r²SCAN+rVV10//rev-vdW-DF2 run on BH(ads) on Mo(111), 1.2 nm² cell finished: ΔEf per adsorbate at 0.8 nm^-2 vs. BH₃(g) and H₂(g), mean = -1.95 eV, ΔEf per adsorbate at 5.8 nm^-2 vs. BH₃(g) and H₂(g), mean = -2.40 eV, ΔEf per adsorbate at 8.3 nm^-2 vs. BH₃(g) and H₂(g), mean = -2.36 eV, ΔEf per adsorbate at 11.6 nm^-2 vs. BH₃(g) and H₂(g), mean = -2.29 eV, ΔEf per adsorbate at 14.1 nm^-2 vs. BH₃(g) and H₂(g), mean = -2.11 eV, ΔEf per adsorbate at 17.5 nm^-2 vs. BH₃(g) and H₂(g), mean = -1.95 eV
r²SCAN+rVV10 run on single Ti adatom on 1L-WSe₂, unreacted with the surface (remark: this method missed its lab check) finished: binding energy relative to the free atom (positive = bound) = 1.54 eV